1. initially bare Al(110), after adsorbing 13.3 Br per nm², removal of one surface atom as AlBr3(g), 0.90 nm² cell: rev-vdW-DF2//r2SCAN+rVV10 (remark: not checked against measurements; a rebuilt layer, which a real surface needn't reach; an upper bound) removal energy (at the easiest site found, with any ligands taken from the surface) 1.08 eV
2. hydroxylated (0001) surface of α-quartz SiO2 (geminal silanols, 9.7 OH/nm²), ordered monolayer of the silanetriol C11H26O4Si (O-H* + R-Si(OH)3 → O-Si(OH)2R* + H2O, R = 11-hydroxyundecyl), packing density 3.25 molecules/nm², 2 per supercell: r2SCAN+rVV10 on rev-vdW-DF2 geometries (remark: this kind of calculation missed its lab check; such changes were mostly too negative; the silanes aren't cross-linked; includes a rearrangement of the surface) change in work function on coating (the step in the vacuum level, with no band bending) -0.46 eV
3. gaseous SnS2, name: tin disulfide: ωB97M-V without VV10//ωB97X-D3(BJ) dipole moment 0.01 D
4. scission of chemisorbed Ti(CH3NCH2) into adsorbed Ti and adsorbed CH3NCH2 on Al-terminated Al3Ti(110): rev-vdW-DF2 (remark: this method puts whole depositions too far uphill) reaction energy (each species adsorbed separately) 1.18 eV
5. *CH3CH2OH → *CH3CHOH + *H on CO*-precovered Rh(111), 9.9 CO* nm⁻², slab cell with a surface area of 1.01 nm²: r2SCAN+rVV10//rev-vdW-DF2 (remark: the same calculation in rev-vdW-DF2 missed its lab check on clean surfaces' barriers; the barrier may be too high, as the path starts above the reactants' lowest state; the barrier may be too low, as DFT didn't follow the whole path; any barrier to entering the layer is left out; the slab's lower magnetic state isn't used) energy of the transition state relative to the gas-phase reactant -0.31 eV
6. amorphous In2O3, O atom (bonded to 4 In; 3.89 Å from the defect) at interstitial H (charge +1; as a hydroxyl; nearest metals In at 2.6 Å, In at 2.6 Å, In at 2.7 Å, In at 3.1 Å and In at 3.3 Å): LAK on r2SCAN geometries (remark: such values missed their lab check; a learned potential made the glass) quadrupole coupling C_Q of ¹⁷O -1.75 MHz
7. the gas-phase dissociative ionization e⁻ + OsF6 → OsF5⁺ + F + 2 e⁻: B2GP-PLYP-D3(BJ)//ωB97X-D3(BJ) (remark: not checked against measurements) thermochemical threshold energy at 0 K 14.50 eV
8. thermal atomic layer deposition of NbSi2 from NbBr5 followed by SiH2I2 on the Si-terminated NbSi2(10-12) surface, doses: 10 Pa for 2 s then 100 Pa for 10 s, with 5 s purges: a mean-field microkinetic model on optB88-vdW//rev-vdW-DF2 (worse than guessing on published processes) (remark: this model missed its lab check; some by-products' volatility is assumed; saturation is unsure, as dense layers rebuild the surface; etching; that may be false, as this functional puts deposition too far uphill; the amount may depend on the film's assumed reach) net Nb growth per cycle (200 °C) -2.0 atoms/nm², net Si growth per cycle (200 °C) -4.1 atoms/nm², net Nb growth per cycle (300 °C) -5.0 atoms/nm², net Si growth per cycle (300 °C) -10 atoms/nm², net Nb growth per cycle (400 °C) -5.0 atoms/nm², net Si growth per cycle (400 °C) -10 atoms/nm²
9. w-AlN:La with La at 16.7% of cation sites, (0001) film, +2% biaxial strain, one Al40La8N48 SQS, lowest-barrier unconstrained switching path found, 48 f.u.: r2SCAN (remark: not checked against measurements) switching barrier 32.8 meV per formula unit
10. amorphous 4:2:3 indium-gallium-zinc oxide, O atom (bonded to 1 Ga and 3 Zn; 2.64 Å from the defect) at an O vacancy holding one H (charge -1; as H on metal; the missing O was bonded to 1 In, 1 Ga and 2 Zn; nearest metals Zn at 1.6 Å, In at 2.0 Å, In at 2.2 Å, Zn at 2.3 Å and Ga at 3.0 Å): r2SCAN (remark: not checked against measurements; a learned potential made the glass; it may ionize in a larger cell; metals trap two of the electrons, and in HSE06 such forms are almost never as stable as charge +1; without the cell's charged background, about 0.2 eV higher per unit of positive charge; with the core hole its sign may differ) initial-state O 1s binding-energy shift (relative to its element's mean in the defect-free film) 0.36 eV, initial-state O 1s binding-energy shift (relative to the same atom without the defect) -0.12 eV
11. single Ru adatom on Ru(0001) with 25% of the surface-layer atoms replaced by Si: PBEsol (remark: the added element's arrangement is assumed) distance to the nearest Si atom (at its lowest site) 2.26 Å, height above the clean surface's outermost atom (at its lowest site) 1.45 Å, Bader charge (at its lowest site) -0.42 e, magnitude of its Hirshfeld spin moment (at its lowest site) 0.00 μB
12. amorphous form of InGaZnO4, O atom (bonded to 1 In, 1 Ga and 1 Zn; 3.30 Å from the defect) at an O vacancy holding one H (charge +1; as H on metal; the missing O was bonded to 2 In and 1 Ga; nearest metals Ga at 1.8 Å, In at 2.2 Å, In at 3.0 Å, Ga at 3.7 Å and Ga at 3.7 Å): r2SCAN (remark: such values missed their lab check; a learned potential made the glass) quadrupole coupling C_Q of ¹⁷O 4.86 MHz, field-gradient asymmetry η 0.62
13. unimolecular decomposition IrF2Cl⁻ → F⁻ + IrFCl in vacuum: ωB97M-V//ωB97X-D3(BJ) (remark: not checked against measurements; a ground state's spin is unsure) dissociation energy at 0 K 3.12 eV
14. β-phase Si3N4(0001) covered by 6.0 OH and 6.0 NH per nm², bis(ethylcyclopentadienyl)ruthenium adsorbed on a full inhibitor layer of (dimethylamino)trimethylsilane (bound by SiMe3(NMe2) + H* → SiC3H9* + C2H7N; 2.0 per nm²), 1.50 nm² surface unit cell, gas-phase pressure of 10 Pa: transition-state theory on rev-vdW-DF2//r2SCAN+rVV10 (remark: not checked against measurements; the slab has a lower form; with estimated vibrations) log10 of the equilibrium fractional coverage by the intact molecule, ignoring reactions (250 °C) -9.8
15. HF2⁻-mediated Hf–O bond scission in the HfO2 model cluster Hf(OH)3-OHf(OH)3 in water, 2 added explicit waters, c(etchant) = 1 mol/L, via initial addition of the new group to the metal: ωB97M-V/C-PCM//B3LYP-D4 (remark: this method missed its lab check; the change with temperature is unreliable; the metal has fewer neighbors than in many solids, so may react far more easily than its film; the metal may hold too few waters; ωB97M-V's barriers on metals are below measured ones; forms with a further bridge, which can be much lower, were left out) log10 of the Eyring rate per bond in s⁻¹ (80 °C, 1 mol/L of etchant) 1.9
16. NH⁺ formation from gaseous NHCl⁺ by neutral loss of Cl: ωB97M-V//ωB97X-D3(BJ) (remark: not checked against measurements; a ground state's spin is unsure) dissociation energy at 0 K 5.68 eV
17. perovskite SrHfO3 with 1 Sr vacancy and 1 O vacancy in 8 formula units, lowest arrangement found, stress-free, space group Pm: r2SCAN+rVV10 (remark: not checked against measurements) share of O in the valence band edge 0.96, share of Hf in the conduction band edge 0.66, share of O in the conduction band edge 0.24, share of Sr in the conduction band edge 0.10
18. zinc-blende InAs in F-43m, Se on As's site, charge +1, no free-carrier scattering, 1e20 defects/cm³: r2SCAN + T-matrix and Boltzmann transport (remark: this method missed its lab check on dopants that give free carriers; the host's gap nearly or wholly closes in this functional) mean phonon-defect scattering rate from the mass change alone (0.5 THz) 7.9e-05 ns⁻¹, mean phonon-defect scattering rate from the mass change alone (1 THz) 0.0021 ns⁻¹, mean phonon-defect scattering rate from the mass change alone (1.5 THz) 0.032 ns⁻¹, mean phonon-defect scattering rate from the mass change alone (2 THz) 0.023 ns⁻¹
19. dissociation of adsorbed Ti(NH2)Br3 into adsorbed Ti(NH2)Br2 and Br on the N/Ti-terminated TiN(100) surface: rev-vdW-DF2 Ti-Br distance in the transition state (breaking bond) 3.98 Å, magnitude of the transition state's imaginary frequency (rigid slab) 28 cm-1, net Bader charge on the adsorbate in the transition state -0.81 e, zero-point correction to the forward barrier -0.02 eV
20. aqueous [TaF5(H2O)2], capped octahedral, singlet: B3LYP-D4/C-PCM with no outer waters O-H bond length of the most positive H 0.973 Å, zero-point energy 162.6 kJ/mol, coordination number of Ta 7
21. isolated B⁰–In⁰ atom pair, lowest state found, positive when the dipole vector (− to +) points toward In: scalar-relativistic r2SCAN dipole moment (0.9 Å apart) -0.23 D, dipole moment (1 Å apart) 0.22 D, dipole moment (1.1 Å apart) 0.60 D, dipole moment (1.2 Å apart) 0.88 D, dipole moment (1.3 Å apart) 1.08 D, dipole moment (1.4 Å apart) 1.20 D
22. Si0.5Ge0.5(100), with OH on each dimer's Si and H on its Ge, on alternate sides of the row, band of the bend of OH bonded to Si (mixed with the motion of the slab's own bonds; Si-O stretch of OH bonded to Si; 3 modes per cell), 1.2 nm² cell: r2SCAN+rVV10 (remark: not checked against measurements; this method's intensities are noisy on Si and Ge, and weak ones by twofold or more; one random arrangement of the alloy) infrared intensity (per cell, field normal to the surface) 12 km/mol
23. NiSi (nickel monosilicide) in #62, Au in solid solution, rich limits from the elemental reference phases or the onset of spontaneous vacancy formation, neglecting secondary compound phases: RPBE on r2SCAN geometries (remark: the same calculation in r2SCAN missed its lab check) equilibrium activation energy of diffusion by Si vacancies, from its most stable site (Ni-rich) 1.90 eV, equilibrium activation energy of diffusion by Si vacancies, from its most stable site (Si-rich) 3.46 eV
24. the reaction cyclo[CH2CHCHCHCHCH]* → C6H6* + H* on Si-terminated hexagonal MoSi2(10-11): harmonic transition-state theory on rev-vdW-DF2 (remark: this method missed its lab check on barriers) log10 of the forward rate constant in s⁻¹ (200 °C) 6.1, log10 of the forward rate constant in s⁻¹ (300 °C) 7.6, log10 of the forward rate constant in s⁻¹ (400 °C) 8.7, log10 of the backward rate constant in s⁻¹ (300 °C, per site at unit coverages) 0.8
25. gas-phase dissociative electron attachment e⁻ + SiMeCl3 → SiCl3⁻ + CH3: B2GP-PLYP-D3(BJ)//ωB97X-D3(BJ) (remark: not checked against measurements) thermochemical threshold energy at 0 K 1.08 eV
26. Al(CH2CHCH2)(N(CH3)2)2 adsorbed on the mixed Al/Rh termination of RhAl(110): rev-vdW-DF2 shortest bond from adsorbate Al to surface Rh 2.42 Å, shortest bond from adsorbate Al to surface Al 2.91 Å, shortest bond from adsorbate C to surface Rh 2.29 Å, shortest bond from adsorbate N to surface Al 2.08 Å, Al-C bond length within the adsorbate 2.03 Å, longest C-C bond length within the adsorbate 1.49 Å
27. gaseous NHEt, name: ethylaminyl radical: ωB97M-V//ωB97X-D3(BJ) (remark: spin-contaminated) N 2p share of the orbital emptied by vertical ionization 79 %, H 1s share of the orbital emptied by vertical ionization 14 %, C 2p share of the orbital emptied by vertical ionization 5 %, root-mean-square radius of the orbital emptied by vertical ionization 1.3 Å
28. the gas-phase ion-pair formation e⁻ + Ga(OMe)3 → Ga(OMe)2⁻ + OCH3⁺ (rearranged) + e⁻: ωB97M-V//ωB97X-D3(BJ) (remark: not checked against measurements) thermochemical threshold energy at 0 K 8.56 eV
29. polar orthorhombic (Pca21) Hf0.5Zr0.5O2 with La on 6.25% of the cation sites and compensating vacancies on 1.56% of the O sites, (001) film at -1% biaxial strain, one quasi-random Hf15Zr15La2O63 cell, single domain, axis 1 the long one and 3 along the polarization as counted from fluorite: r2SCAN (remark: not checked against measurements) piezoelectric constant d33,f of a clamped film (along its normal) -2.96 pm/V
30. gas-phase dissociative ionization e⁻ + Ru(CO)3(PMe3) → Ru(CO)3⁺ + PMe3 + 2 e⁻: ωB97M-V//ωB97X-D3(BJ) (remark: not checked against measurements; far from the other functionals) thermochemical threshold energy at 0 K 9.20 eV
31. amorphous In-Ga-Zn oxide (In:Ga:Zn = 5:1:3), O atom (of a hydroxyl; neighbours In at 2.21 Å (which has 6 O), In at 2.33 Å (6 O), In at 2.44 Å (5 O); H at 1.005 Å; 1.01 Å from the defect) at interstitial H (charge +1; as a hydroxyl; nearest metals In at 2.5 Å, In at 2.6 Å, In at 2.7 Å, In at 2.7 Å and In at 3.0 Å): r2SCAN (remark: not checked against measurements; a learned potential made the glass; without the cell's charged background, about 0.2 eV higher per unit of positive charge; with the core hole its sign may differ) initial-state O 1s binding-energy shift (relative to its element's mean in the defect-free film) 1.21 eV, initial-state O 1s binding-energy shift (relative to the same atom without the defect) 0.91 eV
32. Al2Ti in Cmmm, Ti on Al's site paired with one Al vacancy, with the a axis shorter than b: r2SCAN (remark: not checked against measurements; uses lower magnetic states in which it wasn't relaxed) migration volume (along a) 2.3 Å³, Vineyard attempt frequency (along a) 6.9 THz, magnitude of the saddle's imaginary frequency (along a) 4.9 THz